Computed values

MnMoO4 (space group I41md) by r2SCAN+U → lead of the best altermagnetic order over the best other -98.8 meV per magnetic atom
Mn2Fe4O3(PO4)3 (space group #15) by r2SCAN+U → lead of the best altermagnetic order over the best other 1.6 meV per magnetic atom, mean altermagnetic splitting 0.094 eV, largest altermagnetic splitting 0.37 eV
Ti2O3 (space group #15) by r2SCAN+U → lead of the best altermagnetic order over the best other -7.3 meV per magnetic atom
Mn4Ni2As (space group #123) by r²SCAN → lead of the best altermagnetic order over the best other -47.3 meV per magnetic atom
V3BrF7 (space group #131) by r2SCAN+U → lead of the best altermagnetic order over the best other -9.1 meV per magnetic atom